gaseous Sb(SH)3 by PBE0-D3(BJ) => distance from the central Sb to the ligand S atom 2.421 angstrom, IAO atomic charge at the Sb center 0.72 e, Bader charge of the central Sb atom 1.19 e